According to mTASK, Ag₄NaCl₅(100) (I4/mmm, #139) (3.9 Å thick layer) has an ionization potential of 5.99 eV.
At the r2SCAN meta-GGA level, the (11-20) surface of Ti3NbC2N2 (R3m) (6.1 Å film) shows a theoretical band gap of 0.00 eV.
At the EAM (force field) level, Al₆Ag₆WMoTi₂ (Fmmm, #69) shows a volume of 17.2 Å³ per atom.
At the HSE06 hybrid DFT level, In₂Au₃Sb(010) (Cmcm, #63) (3.7 Å thick layer) shows a density of states within about 0.2 eV of the Fermi level of 0.441 states/eV per atom.
At the DFT-LDA level, Pd2AuTe6 (P-31m) shows a density of states within about 0.4 eV of the Fermi level of 0.535 states/eV per atom.
According to HSE06 hybrid DFT, CsLi5Bi2 (P3m1) has a formation energy of -0.56 eV per atom.
At the vdW-DF level, Zn₄Au₅Ge(101) (P4/mmm, #123) (9.4 Å thick layer) shows a work function of 4.01 eV.
According to SOGGA, a neutral platinum vacancy defect (Vac_Pt) in Al₃PtCa₂ (P6₃/mmc, #194) (supercell size: 36 atoms, reference: pure elements) has a formation energy of 4.15 eV.
According to HSE06 hybrid DFT, a tungsten dopant on an americium site (W_Am) in AmRbCO₅ (P6₃/mmc, #194) (1 of 6 replaced) (remark: doubtful) has a density of states within about 0.4 eV of the Fermi level of 0.149 states/eV per atom and a spin polarisation near the Fermi level of 99.99 %.
According to HSE06 hybrid DFT, the (101) surface of Rb2ZrCl4Br2 (I4/m) (17.9 Å film) has an electron affinity of 3.00 eV.
At the DFT (PBEsol) level, an indium dopant on a tin site (In_Sn) in Sn₄AgPd (P4/mmm, #123) (1 of 16 replaced) (remark: doubtful) shows a substitution energy of -0.14 eV.
At the vdW-DF2 level, a cadmium dopant on a zinc site (Cd_Zn) in ZnCuAgGeTe₄ (I-4, #82) (1 of 5 replaced) shows a density of states within about 0.4 eV of the Fermi level of 0.203 states/eV per atom.
According to HSE06 hybrid DFT, ZnRu₄Ti₅(101) (P4/mmm, #123) (9.0 Å thick layer) has a theoretical band gap of 0.00 eV.
At the DFT (PBEsol) level, a silver dopant on an iron site (Ag_Fe) (next to 8 Fe) in Ni₂PtFe₉ (P4/mmm, #123) (1 of 18 replaced) shows a lattice constant a of 3.595 Å, a lattice constant c of 10.84 Å, a mean distance from the doped site to its 8 nearest neighbours of 2.565 Å and a change in volume per atom of 0.941 %.
At the r2SCAN meta-GGA level, RbWCl6 (R-3m) shows a lattice constant a of 9.549 Å and a lattice constant c of 8.605 Å.
According to DFT (PBEsol), a neutral yttrium vacancy defect (Vac_Y) in Pt₆YB₂ (P6/mmm, #191) (calculated in a cell of 54 atoms) has a density of states within about 0.4 eV of the Fermi level of 0.310 states/eV per atom.